Simulation summary

1. α-cristobalite SiO2(101) surface with 4.9 single silanol groups per nm², band of the symmetric Si-Cl stretch of Cl bonded to Si (one mode per cell) at the reacting site after the step O-SiMe3* + Si2Cl6 → O-Si(SiCl3)Cl2* + SiMe3Cl (earlier: SiMe3(NMe2) binds at O-H and loses NMe2 as HNMe2; SiCl3 = trichlorosilyl), lateral cell size 1.6 nm²: r²SCAN+rVV10 (remark: the product may have lower forms) mean length of the stretching bonds 2.043 Å, Cartesian force constant between the bond's two atoms (along the bond) 15.0 eV/Å²
2. Si(100)-(2×1) with the dangling bond of each dimer atom saturated by H, band of the Hf-O stretch of O bonded to C and Hf (one mode per cell) at the reacting site after the step Si-H* + Hf(MeCp)2Me(OMe) → Si-Hf(MeCp)2(OMe)* + CH4, lateral cell size 1.2 nm²: rev-vdW-DF2 (remark: the product may have lower forms) mean length of the stretching bonds 1.937 Å
3. InGaZnO4 (amorphous, surface OH: 6.9 nm⁻²), band of the O-H stretch of OH bonded to Ga and In (one mode per cell) at the reacting site after the step O-H* + O-HfCl3* → (O)2HfCl2* + HCl (earlier: HfCl4 binds at O-H and loses Cl as HCl), lateral cell size 1.2 nm²: r²SCAN+rVV10 (remark: one small patch, and a learned potential made the glass; the product may have lower forms) mean length of the stretching bonds 0.963 Å, Cartesian force constant between the bond's two atoms (along the bond) 49.6 eV/Å²
4. bare molybdenum (110) substrate, band of the antisymmetric C-H stretch of CH3 bonded to Pt (2 modes per cell) at the reacting site after the step Pt(MeCp)Me3 → Pt(MeCp)Me2* + Me*, lateral cell size 1.1 nm²: r²SCAN+rVV10 (remark: other bonds also changed, which the equation doesn't show; the product may have lower forms) mean length of the stretching bonds 1.093 Å, Cartesian force constant between the bond's two atoms (along the bond) 30.2 eV/Å²
5. surface-hydroxylated α-Al2O3(1-102) with both non-bridging (4.1 nm⁻²) and bridging (4.1 nm⁻²) OH, band of the O-H stretch of OH bonded to Al (4 modes per cell) at the reacting site before the step O-H* + HfCl4 → O-HfCl3* + HCl, lateral cell size 1.2 nm²: rev-vdW-DF2 mean length of the stretching bonds 0.969 Å
6. β-Si3N4(0001) (NH2: 6.0 nm⁻², NH: 6.0 nm⁻²), band of the antisymmetric N-H stretch of weakly hydrogen-bonded NH2 bonded to Hf and Si (mixed with the N-H stretch of weakly hydrogen-bonded NH bonded to two Si; one mode per cell) at the reacting site after the step N-H* + Hf(NMe2)4 → N-Hf(NMe2)3* + HNMe2, lateral cell size 1.5 nm²: r²SCAN+rVV10 (remark: the product may have lower forms) mean length of the stretching bonds 1.016 Å, Cartesian force constant between the bond's two atoms (along the bond) 39.9 eV/Å², share of the named motion in the band 80 %, hydrogen-bond length from H to C 2.55 Å